Calculated properties

When PbMn₅ in Cmmm, #65 is calculated with PBEsol, the lowest zone-center optical phonon frequency (negative if imaginary) is 114.2 cm^-1.

When Al6P2AsSb3 in P3m1 (+3% biaxial strain in the (11-20) plane) is calculated with PET-OMAD-S (machine-learned potential), the lowest zone-center optical phonon frequency (negative if imaginary) is 35.16 cm^-1.

We ran PET-OMAD-S (machine-learned potential) on Bi₄Rh₄Se₃S in R3, #146 and found that its lowest zone-center optical phonon frequency (negative if imaginary) is 71.87 cm^-1.

When Bi₃Y₄Sb in Cmmm, #65 is calculated with PET-OMat-S (machine-learned potential), the lowest zone-center optical phonon frequency (negative if imaginary) is 49.47 cm^-1.

When Ti2AlN in P63/mmc (+1% biaxial strain in the (0001) plane) is calculated with LDA, the lowest zone-center optical phonon frequency (negative if imaginary) is 109.8 cm^-1.

When Zn₄MgS₄Se in Imm2, #44 is calculated with PBEsol, the lowest zone-center optical phonon frequency (negative if imaginary) is 54.88 cm^-1, the average electronic part of the relative permittivity is 5.881, the average lattice thermal conductivity at 300 K is 12.57 W/m·K, the isotopically pure lattice thermal conductivity κ_pure at 300 K, averaged over x, y and z is 13.05 W/m·K and the orientationally averaged refractive index in the long-wavelength limit is 2.425.

When Li2CdCl2Br2 in Cmmm (on the lattice of Li2MgCl2Br2) is calculated with r2SCAN, the lowest zone-center optical phonon frequency (negative if imaginary) is 69.91 cm^-1, the average electronic part of the relative permittivity is 3.375 and the orientationally averaged refractive index in the long-wavelength limit is 1.837.

When SrO3 in Aea2 is calculated with PBEsol, the lowest zone-center optical phonon frequency (negative if imaginary) is 58.28 cm^-1, the average electronic part of the relative permittivity is 3.103 and the orientationally averaged refractive index in the long-wavelength limit is 1.762.